Simulation summary

[r²SCAN] SrRh4Ga6 (P-6m2, #187): unscreened Drude plasma frequency ħω_p = 4.17 eV, minimum unscreened ħω_p over polarizations = 3.28 eV, lowest volume plasmon energy Ep = 14.46 eV, plasmonic figure of merit −ε′/ε″ at 633 nm = 0.47, solar absorptivity of the opaque material = 32 %, daylight transmittance of a 10 nm film = 26 %
[r²SCAN] Rh2NiGa (P4/mmm, #123): unscreened Drude plasma frequency ħω_p = 4.38 eV, minimum unscreened ħω_p over polarizations = 4.14 eV, lowest volume plasmon energy Ep = 16.54 eV, plasmonic figure of merit −ε′/ε″ at 633 nm = 0.02, solar absorptivity of the opaque material = 40 %, daylight transmittance of a 10 nm film = 18 %
[r²SCAN] CrFe2Co (P4/mmm): unscreened Drude plasma frequency ħω_p = 4.46 eV, minimum unscreened ħω_p over polarizations = 3.63 eV, lowest volume plasmon energy Ep = 11.53 eV, solar absorptivity of the opaque material = 39 %, daylight transmittance of a 10 nm film = 10 %, spectral width of the indefinite-permittivity range = 0.00 eV
[r²SCAN] Ti8PtAu3 (P4/mmm, #123): unscreened Drude plasma frequency ħω_p = 3.55 eV, minimum unscreened ħω_p over polarizations = 2.20 eV, lowest volume plasmon energy Ep = 12.82 eV, plasmonic figure of merit −ε′/ε″ at 633 nm = 0.10, solar absorptivity of the opaque material = 40 %, daylight transmittance of a 10 nm film = 17 %
[r²SCAN] SrPd2GeSi (I4mm, #107): unscreened Drude plasma frequency ħω_p = 5.36 eV, minimum unscreened ħω_p over polarizations = 5.24 eV, lowest volume plasmon energy Ep = 14.10 eV, plasmonic figure of merit −ε′/ε″ at 633 nm = 0.66, solar absorptivity of the opaque material = 38 %, daylight transmittance of a 10 nm film = 51 %
[r²SCAN] La2ScSnO (P4/mmm, #123): unscreened Drude plasma frequency ħω_p = 2.38 eV, minimum unscreened ħω_p over polarizations = 2.07 eV, lowest volume plasmon energy Ep = 8.66 eV, solar absorptivity of the opaque material = 46 %, daylight transmittance of a 10 nm film = 31 %, spectral width of the indefinite-permittivity range = 0.00 eV
[r²SCAN] LaPt3Zn2 (P6/mmm): unscreened Drude plasma frequency ħω_p = 4.91 eV, minimum unscreened ħω_p over polarizations = 3.66 eV, lowest volume plasmon energy Ep = 12.22 eV, plasmonic figure of merit −ε′/ε″ at 633 nm = 0.12, solar absorptivity of the opaque material = 37 %, daylight transmittance of a 10 nm film = 24 %
[r2SCAN+rVV10] LiTl3Sb2Se6 (C2/m): unscreened Drude plasma frequency ħω_p = 2.73 eV, minimum unscreened ħω_p over polarizations = 2.27 eV, lowest volume plasmon energy Ep = 14.95 eV, solar absorptivity of the opaque material = 54 %, daylight transmittance of a 10 nm film = 22 %, spectral width of the indefinite-permittivity range = 0.00 eV
[r²SCAN] Sr3Ag4Au4 (Immm, #71): unscreened Drude plasma frequency ħω_p = 4.35 eV, minimum unscreened ħω_p over polarizations = 3.36 eV, lowest volume plasmon energy Ep = 7.78 eV, plasmonic figure of merit −ε′/ε″ at 633 nm = 0.76, solar absorptivity of the opaque material = 38 %, daylight transmittance of a 10 nm film = 44 %
[r²SCAN] CeCo4B4 (P42/nmc, #137): unscreened Drude plasma frequency ħω_p = 2.10 eV, minimum unscreened ħω_p over polarizations = 1.60 eV, lowest volume plasmon energy Ep = 17.81 eV, solar absorptivity of the opaque material = 43 %, daylight transmittance of a 10 nm film = 19 %, spectral width of the indefinite-permittivity range = 0.00 eV
[r²SCAN] ScIn2F6 (P-1, #2): unscreened Drude plasma frequency ħω_p = 2.93 eV, minimum unscreened ħω_p over polarizations = 0.26 eV, lowest volume plasmon energy Ep = 3.07 eV, interband absorption onset energy = 7.75 eV, width of the transparent region above the plasmon frequency = 4.68 eV, solar absorptivity of the opaque material = 66 %
[r²SCAN] SrNbO3 (Cmcm, #63): unscreened Drude plasma frequency ħω_p = 3.64 eV, minimum unscreened ħω_p over polarizations = 0.81 eV, lowest volume plasmon energy Ep = 2.48 eV, interband absorption onset energy = 3.95 eV, width of the transparent region above the plasmon frequency = 1.47 eV, solar absorptivity of the opaque material = 56 %
[r²SCAN] Pd8Ge2Te (C2/m): unscreened Drude plasma frequency ħω_p = 4.42 eV, minimum unscreened ħω_p over polarizations = 3.69 eV, lowest volume plasmon energy Ep = 15.34 eV, plasmonic figure of merit −ε′/ε″ at 633 nm = 0.26, solar absorptivity of the opaque material = 40 %, daylight transmittance of a 10 nm film = 29 %
[r²SCAN] Sr2IrB10 (Pbam, #55): unscreened Drude plasma frequency ħω_p = 2.73 eV, minimum unscreened ħω_p over polarizations = 2.19 eV, lowest volume plasmon energy Ep = 17.80 eV, solar absorptivity of the opaque material = 64 %, daylight transmittance of a 10 nm film = 40 %, spectral width of the indefinite-permittivity range = 0.00 eV
[r²SCAN] Ti4MoC4 (I4/m, #87): unscreened Drude plasma frequency ħω_p = 3.83 eV, minimum unscreened ħω_p over polarizations = 3.67 eV, lowest volume plasmon energy Ep = 12.04 eV, solar absorptivity of the opaque material = 47 %, daylight transmittance of a 10 nm film = 27 %, spectral width of the indefinite-permittivity range = 0.00 eV
[r²SCAN] CaNiGa4 (Cmcm, #63): unscreened Drude plasma frequency ħω_p = 5.52 eV, minimum unscreened ħω_p over polarizations = 4.29 eV, lowest volume plasmon energy Ep = 14.03 eV, plasmonic figure of merit −ε′/ε″ at 633 nm = 0.49, solar absorptivity of the opaque material = 31 %, daylight transmittance of a 10 nm film = 19 %
[r²SCAN] TiRhGa (P63/mmc, #194): unscreened Drude plasma frequency ħω_p = 3.78 eV, minimum unscreened ħω_p over polarizations = 3.11 eV, lowest volume plasmon energy Ep = 16.17 eV, plasmonic figure of merit −ε′/ε″ at 633 nm = 0.15, solar absorptivity of the opaque material = 39 %, daylight transmittance of a 10 nm film = 23 %
[r²SCAN] Sc2MgAu2Zn2Al (P-4m2, #115): unscreened Drude plasma frequency ħω_p = 4.83 eV, minimum unscreened ħω_p over polarizations = 4.59 eV, lowest volume plasmon energy Ep = 13.16 eV, plasmonic figure of merit −ε′/ε″ at 633 nm = 0.35, solar absorptivity of the opaque material = 42 %, daylight transmittance of a 10 nm film = 33 %
[r²SCAN] Ta4CuP (P4/mcc): unscreened Drude plasma frequency ħω_p = 3.58 eV, minimum unscreened ħω_p over polarizations = 3.38 eV, lowest volume plasmon energy Ep = 20.70 eV, solar absorptivity of the opaque material = 42 %, daylight transmittance of a 10 nm film = 15 %, spectral width of the indefinite-permittivity range = 0.00 eV
[r²SCAN] Sc4AuPSe2 (P2/m, #10): unscreened Drude plasma frequency ħω_p = 2.82 eV, minimum unscreened ħω_p over polarizations = 2.65 eV, lowest volume plasmon energy Ep = 16.48 eV, solar absorptivity of the opaque material = 55 %, daylight transmittance of a 10 nm film = 47 %, spectral width of the indefinite-permittivity range = 0.00 eV
[r²SCAN] LaPdAl3 (Pnma, #62): unscreened Drude plasma frequency ħω_p = 3.43 eV, minimum unscreened ħω_p over polarizations = 2.30 eV, lowest volume plasmon energy Ep = 13.69 eV, solar absorptivity of the opaque material = 43 %, daylight transmittance of a 10 nm film = 21 %, spectral width of the indefinite-permittivity range = 0.00 eV
[r2SCAN+rVV10] 1T-TiTe2 (P-3m1, #164): unscreened Drude plasma frequency ħω_p = 2.75 eV, minimum unscreened ħω_p over polarizations = 1.92 eV, lowest volume plasmon energy Ep = 17.73 eV, solar absorptivity of the opaque material = 55 %, daylight transmittance of a 10 nm film = 44 %, spectral width of the indefinite-permittivity range = 0.00 eV
[r²SCAN] TiWGe (Pnma, #62): unscreened Drude plasma frequency ħω_p = 3.31 eV, minimum unscreened ħω_p over polarizations = 2.83 eV, lowest volume plasmon energy Ep = 20.77 eV, solar absorptivity of the opaque material = 44 %, daylight transmittance of a 10 nm film = 20 %, spectral width of the indefinite-permittivity range = 0.00 eV
[r²SCAN] ScHfZn6 (Amm2, #38): unscreened Drude plasma frequency ħω_p = 4.54 eV, minimum unscreened ħω_p over polarizations = 3.67 eV, lowest volume plasmon energy Ep = 14.08 eV, plasmonic figure of merit −ε′/ε″ at 633 nm = 0.29, solar absorptivity of the opaque material = 40 %, daylight transmittance of a 10 nm film = 28 %